Crystal & Space group & System & Functional & Remark & Result \\
\hline
mitrofanovite Pt$_{3}$Te$_{4}$ & - & relaxed using the r2SCAN functional & LAK + Boltzmann transport with a constant mean free path & the same calculation in r2SCAN missed its lab check; without dispersion, so weakly bound layers or chains may lie too far apart; so anisotropic that a polycrystal's value can lie far from the mean & ordinary low-field Hall coefficient R$_{H}$ for B ∥ a at 295 K (negative for electrons) 4.55 ×10⁻¹⁰ m³/C; initial slope dρ_H/dB of the ordinary Hall resistivity at 295 K for B ∥ c (negative if electron-like) 4.96 ×10⁻¹⁰ m³/C; orientationally averaged weak-field ordinary Hall coefficient at 295 K 4.69 ×10⁻¹⁰ m³/C \\
monoclinic HfO$_{2}$ & - & V$_\text{O}$–N$_\text{O}$ pair, charge 0, spin 1/2, on the O site with 4 Hf at a mean 2.20 Å and the O site with 3 Hf at a mean 2.08 Å, about C1 symmetry, nucleus: Hf with 6 O at 2.03 to 2.23 Å, with the most spin & DD-PBE0 on HSE06 geometries & - & Voronoi spin population of the atom 0.286 electrons \\
HF adsorbed on Cl-terminated Si(111), with one Cl on each top Si atom & - & adsorbed as the whole molecule, 0.87 per square nanometre & RPA@PBEsol//r2SCAN+rVV10 & not checked against measurements & adsorption energy (negative if bound) -0.08 eV \\
tetragonal (P4mm) PbTiO$_{3}$(001) sandwiched between short-circuited Pt(001) electrodes & - & 9 cation planes thick, ending in PbO, fcc Pt strained to fit the film, abrupt single-domain model & TASK on r2SCAN+rVV10 geometries & the same calculation in HSE06 missed its lab check; the film is so thin that its interfaces distort its middle & φ$_{Bn}$ at the interface where P points from the electrode into the film 1.54 eV; electron barrier Φ$_{e}$ at the interface with positive bound polarization charge 1.19 eV; hole barrier height for polarization directed away from the interface 0.99 eV; hole barrier height for polarization directed toward the interface 1.33 eV \\
the reaction CH2CH* → CH2C* + H* on Ni/Si-terminated NiSi(010) (axes b < a < c) & - & - & optB88-vdW//rev-vdW-DF2 & the same calculation in rev-vdW-DF2 missed its lab check; the barrier may be too low, as DFT didn't follow the whole path & reaction barrier measured from the adsorbed reactant 1.05 eV \\
peroxo defect of charge +2 arising from hole self-trapping in noncrystalline In-Zn oxide (In:Zn molar ratio 1:2) & - & on atoms within a few Å of an O site at the top of the valence band, originally bonded to Zn at 1.91 Å, Zn at 2.00 Å, In at 2.11 Å, Zn at 2.40 Å, Fermi level at the conduction band minimum, against the perfect film & r2SCAN meta-GGA & a learned potential made the glass; not checked against measurements, and a related check on crystals missed; one site in one model; the holes would rather be in the valence band & ΔE$_{f}$ (charge +2) 2.08 eV \\
rocksalt MgO/BeO (001) superlattice & - & alternating 2 and 2 cation layers, zero stress, space group P4/nmm, pseudocubic axes with a ≤ b & PBEsol on r2SCAN+rVV10 geometries & not checked against measurements; the rock-salt cell is probably only metastable; the structure is a saddle, not a minimum & mean Mg Born charge Z* parallel to a 1.91 e; bb component of the Born effective charge tensor averaged over Mg sites 1.91 e; average c-axis Born charge of magnesium 1.97 e; mean Be Born charge Z* parallel to a 2.32 e; bb component of the Born effective charge tensor averaged over Be sites 2.32 e; average c-axis Born charge of beryllium 2.18 e \\
amorphous Al2O3 with 7.2 OH per nm² & - & reaction O-H* + MoO2Cl2 → O-MoO2Cl* + HCl at a full inhibitor layer of (diethylamino)trimethylsilane (bound by SiMe3(NEt2) + H* → SiC3H9* + C4H11N; 2.7 per nm²), less one molecule per cell,, 1.11 nm² cell, gas at 10 Pa & transition-state theory on optB88-vdW//r2SCAN+rVV10 & not checked against measurements; one patch of a glass that a learned potential made; the slab has a lower form; with estimated vibrations & log10(r$_{net}$ / s⁻¹) per site at 250 °C, competing reactions neglected 0.3; log10(r$_{net}$ / s⁻¹) per site at 400 °C, competing reactions neglected 0.0; log10(r$_{net}$ / s⁻¹) per site at 550 °C, competing reactions neglected -0.1 \\
Mg and Sn co-doped wurtzite GaN (8.33% and 8.33% of cation sites, respectively) & - & 0 GPa, Ga$_{40}$Mg$_{4}$Sn$_{4}$N$_{48}$ quasirandom supercell, single configuration, one polar domain & HSE06 hybrid DFT & not checked against measurements & piezoelectric stress constant e33 0.94 C m⁻²; piezoelectric stress constant e31 -0.46 C m⁻²; piezoelectric stress constant e15 -0.32 C m⁻²; e31,f piezoelectric coefficient of a substrate-clamped film -0.72 C m⁻² \\
Si–Si bond cleavage in SiH$_{2}$(OH)-Si(GeH$_{3}$)$_{3}$ (SiGe cluster model) by H2O in aqueous solution & - & in neat water with 3 additional explicit waters, direct route without adduct formation & ωB97M-V/C-PCM//B3LYP-D4 & this method missed its lab check; in ωB97M-V/SMD it lies below a neighboring minimum, so is no barrier from that side & TS2 free energy referenced to the free reactants (H-transfer step, T = 25 °C) 59.9 kJ mol⁻¹ \\
α-quartz SiO2(10-10) with 7.6 vicinal silanols per nm² & - & etch step (*O)3Si(OH) + HF(g) + HF(g) → (*O)3SiF + HF(g) + H2O(g) (HF replacing OH, with a second HF as the proton's relay), A$_{cell}$ = 1.31 nm² & HSE06-D3(BJ)//r2SCAN+rVV10 with a ωB97M-V cluster correction & r2SCAN+rVV10 missed its lab check on barriers & reaction barrier measured from the adsorbed initial state 0.99 eV; relative TS energy (separated reactants = 0) -0.05 eV; activation energy of the reverse reaction starting from the adsorbed products 0.88 eV; overall energy barrier (largest increase from any state to a subsequent one, including desorption) 1.09 eV \\
Ba–Tl pair (neutral atoms, isolated) & - & zero of energy at infinitely separated atoms, lowest electronic state obtained & scalar-relativistic CCSD(T) & not checked against measurements; lacks spin-orbit coupling, which matters here & pair interaction energy at an interatomic distance of 2 Å 9.977 eV; pair interaction energy at an interatomic distance of 2.2 Å 5.087 eV; pair interaction energy at an interatomic distance of 2.4 Å 2.366 eV; pair interaction energy at an interatomic distance of 2.6 Å 0.914 eV; pair interaction energy at an interatomic distance of 2.8 Å 0.190 eV \\
gas-phase dissociative ionization e⁻ + Al(NEtMe)2 → Al(NEtMe) + NEtMe⁺ (rearranged) + 2 e⁻ & - & - & r2SCAN-D4//ωB97X-D3(BJ) & not checked against measurements & thermochemical reaction threshold ΔE(0 K) 7.40 eV \\
bond scission of adsorbed CH$_{2}$N that gives HCN* and H* on rhodium (111) & - & - & harmonic transition-state theory on rev-vdW-DF2 & this method missed its lab check on barriers & log10(k$_{1}$/s⁻¹), forward step, T = 200 °C 5.4; log10(k$_{1}$/s⁻¹), forward step, T = 300 °C 6.8; log10(k$_{1}$/s⁻¹), forward step, T = 400 °C 7.8; log10 of the reverse reaction rate per site in s⁻¹ at unit coverages and 300 °C 6.5 \\
4H-SiC & P63mc & vacancy of Si next to a vacancy of Si, on the hexagonal site of Si and the quasi-cubic site of Si, net spin 6 μB at charge -2 and 5 μB at charge -3, in a metastable form at charge -2 and -3 & HISS & the same atoms are lower as another defect; the pair isn't bound at some charges & mass-weighted atomic displacement between the relaxed -2 and -3 charge states 0.80 amu^½ Å; max. atomic displacement, -2/-3 0.06 angstrom \\
MgCl2(10-14) & - & reaction Mg* + 2 Cl* + H2O(g) → Mg vacancy + MgCl(OH)(g) + HCl(g) at a top Mg atom (originally bonded to 5 Cl), 1.56 nm² cell & ωB97M-V//r2SCAN+rVV10 & r2SCAN+rVV10 missed its lab check on which materials etch & energy change of the overall reaction per etched atom 4.23 eV \\
p(2×1)-O/Mo(110) (0.5 ML, threefold hollow) & - & Si atom (bonded to H and 3 C) of intact adsorbed SiHMe3, surface concentration Γ = 0.89 nm⁻² & r2SCAN ΔSCF on r2SCAN+rVV10 geometries & its lab check passed, but had no case like this; at best metastable, as a reacted form is lower & binding energy E$_{b}$ of the silicon 2p3/2 level with respect to the Fermi energy after calibration to one experimental line 100.26 eV \\
the reaction CH3CC* → CH2CC* + H* on Al-terminated θ-CuAl2(001) & - & - & r2SCAN+rVV10//rev-vdW-DF2 & the same calculation in rev-vdW-DF2 missed its lab check; the surface itself rearranges & reaction barrier measured from the adsorbed reactant 1.21 eV \\
gaseous Rh(OAc)3 & - & name: tris(acetato)rhodium & ωB97M-V without VV10//ωB97X-D3(BJ) & - & μ 0.14 D \\
cubic In$_{2}$O$_{3}$ & - & V$_\text{O}$–V$_\text{In}$ pair, charge 0, spin 1/2, on the In site with 6 O at a mean 2.19 Å, about C1 symmetry, nucleus: O with 3 In at 2.11 to 2.13 Å, 2.99 Å from the atom with the most spin & HSE06 hybrid DFT & this charge is never the stable one & Fermi contact hyperfine coupling a$_{iso}$ of ¹⁷O -5.01 MHz; anisotropic part b of the ¹⁷O hyperfine interaction (A∥ = a$_{iso}$ + 2b) -4.69 MHz; quadrupolar coupling constant χ of oxygen-17 3.41 MHz; nuclear quadrupole coupling asymmetry η 0.13; Voronoi spin population of the atom 0.024 electrons; PAW-sphere s spin population of the atom 0.001 electrons \\
hydroxylated m-ZrO$_{2}$($\bar{1}$11) with 4.5 × 10¹⁴ bridging OH/cm² & - & reaction O-H* + HfCl4 → O-HfCl3* + HCl at a full inhibitor layer of butylphosphonic acid (bound by BuPO3H2 + OH* → PC4H10O3* + H2O; 4.5 per nm²), less one molecule per cell,, in-plane cell area 1.33 nm² & r2SCAN+rVV10 & not checked against measurements; other bonds change too; the reference layer relaxed to a lower form & reaction energy from the separated reactants to the adsorbed products -0.07 eV \\
C15 HfMo$_{2}$ & - & (001)-oriented single crystal, current in the (001) plane at 90° to [110], completely diffuse boundary scattering at the surfaces & r2SCAN + a Boltzmann size-effect model & not checked against measurements; its bulk resistivity comes from a calculation that missed its lab check & 295 K resistivity of a square nanowire, 5 nm × 5 nm cross-section 32.4 uOhm cm; 295 K resistivity of a square nanowire, 10 nm × 10 nm cross-section 22.5 uOhm cm; 295 K resistivity of a square nanowire, 20 nm × 20 nm cross-section 17.2 uOhm cm \\
a-In–Ga–Zn–O with cation ratio In:Ga:Zn = 5:1:3 & - & In atom (bonded to 5 O and 1 H; to 5 O without the defect; 1.93 Å from the defect) at an O vacancy holding one H (charge +1; as H on metal; the missing O was bonded to 3 In and 1 Zn; nearest metals Zn at 1.6 Å, In at 2.1 Å, In at 2.6 Å, Zn at 3.0 Å and In at 3.0 Å) & r2SCAN meta-GGA & not checked against measurements; a learned potential made the glass; without the cell's charged background, about 0.2 eV higher per unit of positive charge; with the core hole its sign may differ & initial-state In 1s core-level binding energy shift relative to the In average in the defect-free film 0.19 eV; initial-state In 1s core-level binding energy shift relative to the same atom in the defect-free structure 0.15 eV \\
gas-phase dissociative electron attachment e⁻ + WCl5(SMe2) → WCl4(SMe2)⁻ + Cl & - & - & r2SCAN-D4//ωB97X-D3(BJ) & not checked against measurements & thermochemical reaction threshold ΔE(0 K) 0.95 eV \\